transition-state theory on rev-vdW-DF2//r2SCAN+rVV10 predicts that the reaction MoH(C5H5)2* + H2 → MoH2(C5H5)* + CpH on product state of O-H* + MoCp2H2 → O-MoH(C₅H₅)₂* + H₂ on a-HfO₂ at 6.7 OH nm⁻² (supercell area 1.19 nm², p_gas = 10 Pa) (remark: not checked against measurements; a lower path may exist; one patch of a glass that a learned potential made; the reference surface relaxed to a lower form; with estimated vibrations) has a log10 of the net rate per site in s⁻¹ at 150 °C, for this reaction in the absence of competing ones of -15.5, a log10 of the net rate per site in s⁻¹ at 250 °C, for this reaction in the absence of competing ones of -11.7, a log10 of the net rate per site in s⁻¹ at 350 °C, for this reaction in the absence of competing ones of -9.2 and a log10 of the net rate per site in s⁻¹ at 450 °C, for this reaction in the absence of competing ones of -7.3.

transition-state theory on r2SCAN+rVV10 gives the reaction [C2H5S2]* + Ru(EtCp)2 → EtCp* + [C2H5S2]Ru(EtCp)* (Ru(EtCp)2 = bis(ethylcyclopentadienyl)ruthenium) at a full inhibitor layer of 1,2-ethanedithiol (bound by ethanedithiol → C2H5S2* + ½ H2; 3.4 per nm²), less one molecule per cell, on TiN (100), bare (supercell area 1.78 nm², p_gas = 10 Pa) (remark: not checked against measurements; an unconfirmed saddle; other bonds change too; the reference layer relaxed to a lower form; with estimated vibrations) an Arrhenius activation energy E_a with the adsorbed state as initial state, T = 250 °C of 2.15 eV, a log10 of the prefactor of the reaction from the adsorbed state in s⁻¹ at 250 °C of 13.5, a log10 of the first-order rate constant for reaction of the adsorbed species, in s⁻¹, at 250 °C of -7.2, a lg(k_rev/s⁻¹), T = 250 °C of 3.7 and a log10(r_fwd / s⁻¹) per site at 250 °C, reverse reaction neglected of -10.4.

optB88-vdW//r2SCAN+rVV10 predicts that H2 adsorbed on a full inhibitor layer of butanoic acid (bound by nPrCOOH + OH* → C4H7O2* + H2O; 3.4 per nm²) on a-SiO₂ with a surface OH coverage of 4.1 per nm² (simulation cell cross-section 1.45 nm²) (remark: r2SCAN+rVV10 missed its lab check on layers' densities and losses; one patch of a glass that a learned potential made; the slab has a lower form) has a molecular adsorption energy (negative if bound) of -0.17 eV.

r2SCAN+rVV10 gives the reaction Hf(NMe2)4 → Hf(NMe2)3* + NMe2* (Hf(NMe2)4 = tetrakis(dimethylamido)hafnium) at a full inhibitor layer of acetone (bound by acetone → C3H5O* + ½ H2; 4.7 per nm²), less one molecule per cell, on clean tungsten (110) surface (simulation cell cross-section 1.48 nm²) (remark: not checked against measurements; from a constrained structure, not a true saddle) an apparent barrier (transition state vs. separated reactants) of 0.04 eV, an activation energy from the adsorbed state of 0.99 eV and an E_TS(inhibited) − E_TS(uninhibited), each at its best site of 3.62 eV.

r2SCAN+rVV10 predicts that the reaction [C9H22NO3Si]* + Ru(tmm)(CO)3 → [C9H22NO3Si]Ru(tmm)(CO)2* + CO (Ru(tmm)(CO)3 = tricarbonyl(trimethylenemethane)ruthenium) at a full inhibitor layer of (3-aminopropyl)triethoxysilane (bound by APTES → SiC9H22NO3* + ½ H2; 1.3 per nm²) on clean ruthenium (0001) surface (simulation cell cross-section 1.57 nm²) (remark: not checked against measurements; from a constrained structure, not a true saddle) has an apparent barrier (transition state vs. separated reactants) of 1.84 eV and an activation energy from the adsorbed state of 2.45 eV.

rev-vdW-DF2//r2SCAN+rVV10 gives the reaction [C5H4N]* + Ru(chd)(CO)3 → [C5H4N]Ru(chd)(CO)2* + CO (Ru(chd)(CO)3 = tricarbonyl(1,3-cyclohexadiene)ruthenium) at a full inhibitor layer of pyridine (bound by pyridine → C5H4N* + ½ H2; 4.7 per nm²) on clean copper (111) surface (simulation cell cross-section 1.48 nm²) (remark: not checked against measurements; a surface atom is drawn up, over an unknown barrier; from a constrained structure, not a true saddle) an apparent barrier (transition state vs. separated reactants) of 2.95 eV and an activation energy from the adsorbed state of 3.32 eV.

transition-state theory on r2SCAN+rVV10 predicts that the reaction O-H* + InCp → O-In* + CpH (InCp = (cyclopentadienyl)indium) at a full inhibitor layer of aniline (bound by aniline + OH* → C6H6N* + H2O; 4.5 per nm²) on a-Al₂O₃ with a surface OH coverage of 7.2 per nm² (supercell area 1.11 nm², p_gas = 10 Pa) (remark: not checked against measurements; one patch of a glass that a learned potential made; the slab has a lower form; with estimated vibrations) has an Arrhenius activation energy E_a with the adsorbed state as initial state, T = 250 °C of 1.86 eV, a log10 of the prefactor of the reaction from the adsorbed state in s⁻¹ at 250 °C of 12.5, a log10 of the first-order rate constant for reaction of the adsorbed species, in s⁻¹, at 250 °C of -5.4, a lg(k_rev/s⁻¹), T = 250 °C of -0.6 and a log10 of the fraction of impinging molecules that react at 250 °C of -19.3.